| Compound | Symmetry | Theory | Crystallographic density Dx [g/cm³] |
|---|---|---|---|
| La3FeBi intermetallic | R3m, no. 160 | r2SCAN+rVV10 | 7.88 |